We ran r2SCAN with HSE06's shift on melt-quenched amorphous S-Se-Ge-In (30 at.% Se, 23 at.% Ge and 7 at.% In, balance S) (remark: a learned potential made the glass) and found that its n (λ = 1550 nm) is 2.286.
When melt-quenched amorphous Te-As-Sb (38 at.% As and 23 at.% Sb, balance Te) is calculated with r2SCAN with HSE06's shift (remark: a learned potential made the glass), the n (λ = 1550 nm) is 4.843.
When melt-quenched amorphous Te-Ge-Sb (35 at.% Ge and 6 at.% Sb, balance Te) is calculated with r2SCAN with HSE06's shift (remark: a learned potential made the glass), the n (λ = 1550 nm) is 4.845.
We ran r2SCAN with HSE06's shift on melt-quenched amorphous Ge-As-Te-S (28 at.% As, 26 at.% Te and 10 at.% S, balance Ge) (remark: a learned potential made the glass) and found that its n (λ = 1550 nm) is 4.330.
We ran r2SCAN with HSE06's shift on melt-quenched amorphous S-As-Ge (12 at.% As and 8 at.% Ge, balance S) (remark: a learned potential made the glass) and found that its n (λ = 1550 nm) is 2.152.
We ran r2SCAN with HSE06's shift on amorphous Sb39Ge23Te23Se15 (remark: a learned potential made the glass) and found that its n (λ = 1550 nm) is 4.928.
We ran r2SCAN with HSE06's shift on melt-quenched amorphous Ge-Se-S-Sb (31 at.% Se, 12 at.% S and 9 at.% Sb, balance Ge) (remark: a learned potential made the glass) and found that its n (λ = 1550 nm) is 3.957.
When melt-quenched amorphous Ge-Te-Se-Ga (26 at.% Te, 21 at.% Se and 18 at.% Ga, balance Ge) is calculated with r2SCAN with HSE06's shift (remark: a learned potential made the glass), the n (λ = 1550 nm) is 3.983.
We ran r2SCAN with HSE06's shift on amorphous Ge20Se71S9 (remark: a learned potential made the glass) and found that its n (λ = 1550 nm) is 2.439.
When melt-quenched amorphous Ge-S-Te-Se (22 at.% S, 20 at.% Te and 17 at.% Se, balance Ge) is calculated with r2SCAN with HSE06's shift (remark: a learned potential made the glass), the n (λ = 1550 nm) is 3.153.
When melt-quenched amorphous Se-As-Te-S (27 at.% As, 18 at.% Te and 8 at.% S, balance Se) is calculated with r2SCAN with HSE06's shift (remark: a learned potential made the glass), the n (λ = 1550 nm) is 3.119.
When melt-quenched amorphous Ge-Te-Se (39 at.% Te and 11 at.% Se, balance Ge) is calculated with r2SCAN with HSE06's shift (remark: a learned potential made the glass), the n (λ = 1550 nm) is 4.555.
When melt-quenched amorphous S-Ge-As-Si (20 at.% Ge, 17 at.% As and 15 at.% Si, balance S) is calculated with r2SCAN with HSE06's shift (remark: a learned potential made the glass), the n (λ = 1550 nm) is 2.561.
We ran r2SCAN with HSE06's shift on melt-quenched amorphous Se-In-S-Te (20 at.% In, 20 at.% S and 14 at.% Te, balance Se) (remark: a learned potential made the glass) and found that its n (λ = 1550 nm) is 3.088.
When melt-quenched amorphous Se-Si-Ge (20 at.% Si and 7 at.% Ge, balance Se) is calculated with r2SCAN with HSE06's shift (remark: a learned potential made the glass), the n (λ = 1550 nm) is 2.234.
We ran r2SCAN with HSE06's shift on melt-quenched amorphous S-Si-Ge-Te (24 at.% Si, 22 at.% Ge and 6 at.% Te, balance S) (remark: a learned potential made the glass) and found that its n (λ = 1550 nm) is 2.507.